DFT results

Crystal  Space group  Theory  Heat of formation [eV per atom]
GeMoN2F4  Amm2, #38  PBE+D3(BJ)  -1.44
Pt2NI  P-4m2, #115  DFT (PBEsol)  0.58